{"compound": "wurtzite GaN", "space_group": "P63mc", "system": "Li on Ga's site next to Zn on Ga's site, charge -1, spin 1, about Cs symmetry, nucleus: N with 3 Ga at 1.95 Å and 1 Li at 2.28 Å, with the most spin", "method": "r2SCAN on HSE06 geometries", "remark": "in a test radical the isotropic part was over 25% off the all-electron value", "isotropic hyperfine parameter A_iso of ¹⁴N [MHz]": 22.4, "axial part b of the ¹⁴N hyperfine interaction (A∥ = a_iso + 2b) [MHz]": 15.8}
{"compound": "w-AlN", "system": "hafnium-for-aluminum substitution neighboring a germanium-for-aluminum substitution, charge -1, spin 1/2, about Cs symmetry, nucleus: N with 3 Al at 1.88 to 1.90 Å and 1 Ge at 2.00 Å, 4.11 Å from the atom with the most spin, mean of 2 alike", "method": "HSE06", "isotropic hyperfine parameter A_iso of ¹⁴N [MHz]": 15.6, "axial part b of the ¹⁴N hyperfine interaction (A∥ = a_iso + 2b) [MHz]": 1.43, "¹⁴N NQCC [MHz]": 1.43, "η_Q": 0.17, "N↑ − N↓ in the atom's Voronoi cell [electrons]": 0.030, "s-projected spin magnetization within the atom's PAW sphere [electrons]": 0.005}
{"compound": "beta-Si3N4", "system": "titanium-for-silicon substitution neighboring a carbon-for-silicon substitution, charge -1, spin 1/2, about Cs symmetry, nucleus: N with 1 C at 1.34 Å, 1 Si at 1.71 Å and 1 Ti at 1.99 Å, 1.99 Å from the atom with the most spin", "method": "r2SCAN on HSE06 geometries", "remark": "in a test radical the isotropic part was over 25% off the all-electron value", "isotropic hyperfine parameter A_iso of ¹⁴N [MHz]": -0.97, "axial part b of the ¹⁴N hyperfine interaction (A∥ = a_iso + 2b) [MHz]": -0.55}
{"compound": "zincblende BN", "system": "magnesium-for-boron substitution neighboring a magnesium-for-boron substitution, charge -1, spin 1/2, about C2v symmetry, nucleus: N with 2 B at 1.46 Å and 2 Mg at 1.86 Å, with the most spin", "method": "HSE06", "isotropic hyperfine parameter A_iso of ¹⁴N [MHz]": 19.3, "axial part b of the ¹⁴N hyperfine interaction (A∥ = a_iso + 2b) [MHz]": 30.6, "N↑ − N↓ in the atom's Voronoi cell [electrons]": 0.556, "s-projected spin magnetization within the atom's PAW sphere [electrons]": 0.015, "spin-up minus spin-down p occupation in the atom's PAW sphere [electrons]": 0.409}
{"compound": "cubic Y2O3", "system": "nitrogen-for-oxygen substitution neighboring an aluminum-for-yttrium substitution, charge 0, spin 1/2, on the Y site with 6 O at a mean 2.28 Å, about C1 symmetry, nucleus: N with 1 Al at 1.95 Å and 3 Y at 2.46 to 2.56 Å, part of the defect and with the most spin", "method": "HSE06", "isotropic hyperfine parameter A_iso of ¹⁴N [MHz]": 18.9, "axial part b of the ¹⁴N hyperfine interaction (A∥ = a_iso + 2b) [MHz]": 36.9, "¹⁴N NQCC [MHz]": 5.89, "η_Q": 0.27, "N↑ − N↓ in the atom's Voronoi cell [electrons]": 0.875, "s-projected spin magnetization within the atom's PAW sphere [electrons]": 0.018}
{"compound": "wurtzite ZnO", "space_group": "#186", "system": "nitrogen-for-oxygen substitution neighboring a silver-for-zinc substitution, charge 0, spin 1, about C1 symmetry, nucleus: N with 3 Zn at 1.97 to 2.08 Å and 1 Ag at 2.02 Å, part of the defect and with the most spin", "method": "HSE06", "remark": "the ground state is unsure", "isotropic hyperfine parameter A_iso of ¹⁴N [MHz]": 16.7, "axial part b of the ¹⁴N hyperfine interaction (A∥ = a_iso + 2b) [MHz]": -13.1, "¹⁴N NQCC [MHz]": -4.58, "η_Q": 0.17, "N↑ − N↓ in the atom's Voronoi cell [electrons]": 1.039, "s-projected spin magnetization within the atom's PAW sphere [electrons]": 0.025}
{"compound": "beta-Ga2O3", "space_group": "#12", "system": "gallium self-interstitial neighboring a nitrogen-for-oxygen substitution, charge +1, spin 1/2, on the O site with 3 Ga at a mean 1.87 Å, about Cs symmetry, nucleus: N with 4 Ga at 1.87 to 1.98 Å, part of the defect, 1.96 Å from the atom with the most spin", "method": "PBEsol on HSE06 geometries", "remark": "this charge is never the stable one", "isotropic hyperfine parameter A_iso of ¹⁴N [MHz]": 1.40, "axial part b of the ¹⁴N hyperfine interaction (A∥ = a_iso + 2b) [MHz]": 0.18, "¹⁴N NQCC [MHz]": -1.25, "N↑ − N↓ in the atom's Voronoi cell [electrons]": 0.001}
{"compound": "diamond cubic Si", "system": "nitrogen interstitial neighboring substitutional bismuth, charge +1, spin 1/2, about Cs symmetry, nucleus: N with 3 Si at 1.73 to 1.76 Å, part of the defect, 1.73 Å from the atom with the most spin", "method": "DD-PBE0 on HSE06 geometries", "remark": "sensitive to the k-mesh; rough, as it's sensitive to the k-mesh", "isotropic hyperfine parameter A_iso of ¹⁴N [MHz]": 8.05, "axial part b of the ¹⁴N hyperfine interaction (A∥ = a_iso + 2b) [MHz]": 1.19}